{"compound": "IrSi", "space_group": "Pnma", "system": "Cl trapped at a vacancy of Ir, Cl next to 4 Si and 1 Ir, including the vacancy's formation, Cl taken from HCl with release of H2, removed Ir referred to the pure element", "method": "RPBE on rescaled r2SCAN geometries", "remark": "not checked against measurements", "solution energy without ZPE correction [eV]": 4.31, "E_sol incl. r2SCAN ZPE [eV]": 4.32}
{"compound": "tetragonal Ru2Al3", "space_group": "I4/mmm", "system": "Zn_Ru defect, chemical potentials bounded by the elemental phases or spontaneous vacancy formation, competing compounds not considered", "method": "r2SCAN", "remark": "not checked against measurements", "solution energy of Zn under Ru-rich conditions, relative to bulk Zn [eV]": 1.62, "solution energy of Zn under Al-rich conditions, relative to bulk Zn [eV]": -0.30}
{"compound": "cubic Mo3Si", "space_group": "Pm-3n", "system": "Ag_i defect", "method": "RPBE on r2SCAN geometries", "remark": "not checked against measurements; it pushes an atom of Si off its site", "dissolution energy of Ag, referenced to bulk Ag [eV]": 7.65}
{"compound": "amorphous-phase TiSi2O6", "system": "one Ar atom, energetically preferred site in one glass model, centered 3.23 Å from the nearest atom of the unperturbed network, closest approach Ar–O at 3.25 Å", "method": "PBE0-D3(BJ) on r2SCAN+rVV10 geometries", "remark": "not checked against measurements; a learned potential made the glass", "solution energy E_sol (gas-phase reference, negative = bound) [eV]": -0.25}
{"compound": "W interstitial in hydrogenated amorphous silicon (a-Si:H, 10 at.% H)", "system": "charge state +1, EF at midgap, averaged over the lowest-energy site of each cell", "method": "HSE06 on r2SCAN geometries", "remark": "not checked against measurements; a learned potential made the glass; charge or spin leaves the guest in some cells", "E_sol (ref. free W atom) [eV]": -7.08}
{"compound": "W interstitial in a-HfAl2O5", "system": "charge state +2, EF at midgap, averaged over the lowest-energy site of each cell", "method": "HSE06 on r2SCAN geometries", "remark": "not checked against measurements; a learned potential made the glass", "E_sol (ref. free W atom) [eV]": -4.71}
{"compound": "regular-density glassy SiO2 (structure created by bond switching)", "system": "one NO molecule, energetically preferred site in one glass model, centered 2.8 Å from the nearest atom of the unperturbed network, closest approach N–O at 2.82 Å", "method": "r2SCAN on r2SCAN+rVV10 geometries", "remark": "not checked against measurements; the glass is a bond-switching model; the search can miss sites where the gas takes an electron or reacts", "solution energy E_sol (gas-phase reference, negative = bound) [eV]": -0.12}
{"compound": "orthorhombic ZrSi2", "space_group": "Cmcm", "system": "Au_Si defect, lowest of the nonequivalent sites, elemental-reference or zero-vacancy-energy bounds for the rich limits, equilibrium with other compounds disregarded", "method": "RPBE on r2SCAN geometries", "remark": "not checked against measurements", "solution energy of Au under Zr-rich conditions, relative to bulk Au [eV]": -0.94, "solution energy of Au under Si-rich conditions, relative to bulk Au [eV]": -0.11}